Computed values

crystal & system & functional & remark & photon energy at which the O K-edge absorption cross section first reaches 0.25 Mb [eV] & E_centroid (O K-edge XAS, 528–548 eV) [eV] & photon energy of the 1st of 2 absorption maxima at the oxygen K edge [eV] & O K-edge photoabsorption peak location (no. 2 of 2) [eV] \\
\hline
amorphous InGaZnO4 (cooled at 270 K/ps) & O atom (neighbours Ga at 1.83 Å (which has 4 O), Zn at 1.93 Å (4 O), In at 2.10 Å (5 O)), defect-free, quenched sample 1, 1 eV broadening, energy scale calibrated to ZnO's measured peak & r2SCAN with a full core hole & such values missed their lab check; a learned potential made the glass & 531.95 & 538.39 & 534.8 & 538.3 \\